DFT (PBEsol) predicts that Al2Co3Ge in Cmmm has an aggregate compressional wave velocity VP of 6.638 km/s, a transverse acoustic velocity vT in polycrystalline form of 3.623 km/s and a Debye temperature ΘD from the average sound velocity of 534.6 K. DFT (PBEsol) predicts that Sr8RuIr3 in Pm-3m (-1% uniaxial strain along [111]) has a density of states within about 0.4 eV of the Fermi energy of 0.722 states/eV per atom, a strain energy of 0.195 meV/atom and a longitudinal stress in uniaxial tension (+) or compression (−) of -0.225 GPa. r²SCAN+SOC gives AlTe in Fm-3m a density of states within about 0.2 eV of the Fermi energy of 0.436 states/eV per atom. hybrid DFT (HSE06) predicts that FrKI2 in R-3m has a calculated smallest valence-to-conduction band gap at the same k-point of 4.566 eV. r²SCAN+rVV10+SOC predicts that TlMgI3 in P21/m has a formation energy from the elements of -1.19 eV per atom. DFT (PBEsol) gives AuY in Cmcm (same cell size and shape as YPd) a density of states within about 0.2 eV of the Fermi energy of 0.649 states/eV per atom and a mean magnitude of the group velocity on the Fermi surface of 4.068 10⁵ m/s. WC gives Sc3Ga2N5 in C2/m (on the lattice of Sc3In2N5) a calculated smallest valence-to-conduction band gap at the same k-point of 1.419 eV. DFT (r2SCAN) gives In2Ga4AlAsSb6 in Cm a cell volume per atom of 29.6 A^3/atom. DFT (r2SCAN) predicts that ordered KTa0.5Nb0.5O3 in Imm2 (under biaxial strain of -2% in the (010) plane) has an a of 5.562 Å, a unit cell dimension b of 8.030 Å, a unit cell dimension c of 5.574 Å, a crystal density of 5.977 g/cm^3 and an εzz (z normal to the (010) plane) of 0.880 %. DFT (r2SCAN) predicts that Sn2Ge3 in C2/m has an a of 14.08 Å, a unit cell dimension b of 4.275 Å, a unit cell dimension c of 10.46 Å, a crystal density of 5.501 g/cm^3, an average nearest-neighbor distance of 2.539 Å and a β (conventional cell) of 119.1 °. HSE03 predicts that Sn2In3 in P-3m1 has a density of states within about 0.2 eV of the Fermi energy of 0.484 states/eV per atom. DFT (PBEsol) predicts that CdAs2 in I4122 (-2.25% uniaxial strain along [110], other dimensions held) (remark: without LO-TO splitting) has a highest Γ-point phonon frequency of 255 cm-1. rev-vdW-DF2 predicts that ordered HfI0.5Cl0.5Br2 in Pm has a density of states within about 0.2 eV of the Fermi energy of 0.429 states/eV per atom. DFT (PBEsol) gives V4C2AsSe in P-6m2 a resistivity ρ at 300 K of 36.1 μΩ cm. DFT (r2SCAN) predicts that HgMg2O3 in P42/mmc has a cell volume per atom of 16.9 A^3/atom. PET-OMat-S+D3(BJ) (machine-learned potential) gives Al5Ga2Sb7 in R3m (remark: without LO-TO splitting) a highest Γ-point phonon frequency of 332 cm-1. PET-OMAD-S (machine-learned potential) gives NbCoCuAl in F-43m an aggregate compressional wave velocity VP of 5.529 km/s, a transverse acoustic velocity vT in polycrystalline form of 2.392 km/s and a Debye temperature ΘD from the average sound velocity of 340.4 K. r²SCAN+D4 gives LiHTe in Ama2 a formation energy from the elements of -0.49 eV per atom. SG4 predicts that Ta2MoGa in P4/mmm (remark: doubtful) has a mean magnitude of the group velocity on the Fermi surface of 3.800 10⁵ m/s. DFT (r2SCAN) predicts that Sn2CuSb in R-3m (remark: doubtful) has an in-plane Drude plasma frequency of 7.504 eV. DFT (PBEsol) gives SnHgPb2Se4 in P2/m a Debye temperature ΘD from the average sound velocity of 168.4 K. hybrid DFT (HSE06) gives Nb4B2SnTe in P-6m2 a C33 of 283.8 GPa, a C44 of 137.8 GPa, a Poisson's ratio νH in the Hill approximation of 0.242, an aggregate compressional wave velocity VP of 6.092 km/s, a transverse acoustic velocity vT in polycrystalline form of 3.553 km/s and a Debye temperature ΘD from the average sound velocity of 462.2 K. DFT (LDA) predicts that AlBN2 in R3m has a calculated E_gap of 3.05 eV. HSE06+D3(BJ) gives ordered Ga0.5Al0.5Te0.5S0.5 in P3m1 (under biaxial strain of -1.6% in the (0001) plane) a calculated E_gap of 1.31 eV.